One impact of a neutral 25 eV Ar atom on β-Si3N4(0001), 6.0 nm⁻² NH2 + 6.0 nm⁻² NH, + 2.7 nm⁻² HCl (incident along the normal, aimed at a point 0.1 Å from the highest Si atom, on a line that passes 1.66 Å from H 4.3 Å above the top and 1.73 Å from N 3.3 Å above the top, slab at 0 K, depths below the host's highest atom, negative above it) was studied in r2SCAN molecular dynamics (remark: the total energy wasn't well conserved; one trajectory, not a mean), where its kinetic energy of the projectile (at 37.7 fs) equals 20.12 eV, its kinetic energy of the projectile (at 44.3 fs) equals 18.91 eV, its kinetic energy of the projectile (at 54.4 fs) equals 11.08 eV, its kinetic energy of the projectile (at 71.3 fs) equals 5.74 eV, its kinetic energy of the projectile (at 137.3 fs) equals 0.89 eV and its kinetic energy of the projectile (at 242 fs) equals 0.79 eV.

the reaction RuH2(PF3)4(g) + AlH(CH3)2(g) → RuAl(s) + 4 PF3(g) + 1/2 H2(g) + 2 CH4(g) was studied in CCSD(T) with measured sublimation enthalpies and rev-vdW-DF2's formation energy of the solid, where its reaction enthalpy at 298 K equals -0.55 eV.

Within HSE06, hydrogen at the selenium position in cubic ordered ZnSe0.25S0.75 (space group P-43m) (an ordered alloy) is found to have a distance from the H atom to its nearest neighbour, Zn (charge +1) of 1.78 Å, a displacement of the H atom from the lattice site (charge +1) of 0.73 Å, a distance from the H atom to its nearest neighbour, Zn (charge -1) of 1.69 Å and a displacement of the H atom from the lattice site (charge -1) of 1.21 Å.

Within PBEsol on HSE06 geometries, Al on Hf's site next to F on O's site in HfZrO4 (space group Pc) (polar orthorhombic phase, Hf and Zr in alternate (001) planes, charge +1, spin 1/2, on the O site with 2 Hf and 1 Zr at a mean 2.11 Å, about C1 symmetry, nucleus: O with 2 Zr at 2.04 to 2.16 Å and 1 Hf at 2.05 Å, 2.7 Å from the atom with the most spin) (remark: a lower, rearranged state exists) is found to have an isotropic ¹⁷O hyperfine coupling a of -8.96 MHz, an axial ¹⁷O hyperfine coupling b (A∥ = a + 2b) of -10.3 MHz, a quadrupole coupling eQVzz/h of ¹⁷O of -1.75 MHz and a net spin on the atom (in its Voronoi cell) of 0.064 electrons.

Within r2SCAN+rVV10, wurtzite Al0.67Sc0.33N with Zn on 8.33% of the cation sites and Ti on 8.33% of the cation sites (stress-free, one quasi-random Al24Sc16Ti4Zn4N48 cell, uniform polarization reversal through the layered hexagonal structure) is found to have a mean travel of the anions relative to the cations of 0.974 Å and an effective charge of an anion over its travel of -3.07 e.

lanthanum and tantalum co-doped ZrO2, monoclinic P21/c polymorph, 6.25% and 6.25% of cation sites respectively (clamped to the polar phase's (001) plane at +2% biaxial strain, in its own lowest orientation, one quasi-random Zr28La2Ta2O64 cell) was studied in HSE06 on r2SCAN+rVV10 geometries (remark: not checked against measurements), where its highest filled level relative to the polar Pca21 film's (aligned at the anions) equals 0.02 eV and its lowest empty level relative to the polar Pca21 film's (aligned at the anions) equals -0.08 eV.

Within binary-encounter-Bethe (BEB) theory on G0W0 levels//ωB97X-D3(BJ), gaseous CoCl2(tmeda) (name: dichloro(tetramethylethylenediamine)cobalt) (remark: not checked against measurements) is found to have a total electron-impact ionization cross section at 70 eV of 31.7 Å², a total electron-impact ionization cross section at 100 eV of 31.3 Å², a total electron-impact ionization cross section at 200 eV of 25.6 Å², a total electron-impact ionization cross section at 500 eV of 15.4 Å² and a total electron-impact ionization cross section at 1000 eV of 9.47 Å².

Ge3N4 (space group P63/m) (β-Si3N4-type structure, in shear on (0001) along [-12-10], other stresses relaxed) was studied in r²SCAN (remark: this method missed its lab check; the crystal gives way abruptly), where its ideal shear strength (first peak of the true stress) equals 15.8 GPa.